Calculated properties

Task: estimate the HSE06//r2SCAN+rVV10 result for the reaction O(surface) + 2 HBr(g) → 2 Br(surface) + H2O(g) on initially bare monoclinic HfO2(-111), after replacing 3.1 O per nm² by 2 Br each (1.31 nm² cell) (remark: not checked against measurements).
Answer: mean reaction energy (from zero up to this coverage) -1.42 eV and mean reaction energy (from 1.5 per nm² up to this coverage) -0.89 eV

Q: What does r2SCAN+rVV10 give for the reaction 1/2 F2(g) → F(surface) on initially bare Si(100), with buckled dimers (p(2×2)), after adsorbing 16.9 F per nm² (1.18 nm² cell) (remark: this method missed its lab check on metals; a rebuilt layer, which a real surface needn't reach)?
A: The mean reaction energy (from zero up to this coverage) is -4.52 eV and the mean reaction energy (from 13.5 per nm² up to this coverage) is -4.42 eV.

Task: estimate the r2SCAN+rVV10 result for the reaction 1/2 Cl2(g) → Cl(surface) on initially clean Al(110) after adsorption of 17.8 Cl atoms per nm² (0.90 nm² cell) (remark: this method missed its lab check; a rebuilt layer, which a real surface needn't reach).
Answer: mean reaction energy (from zero up to this coverage) -2.36 eV and mean reaction energy (from 13.3 per nm² up to this coverage) -2.21 eV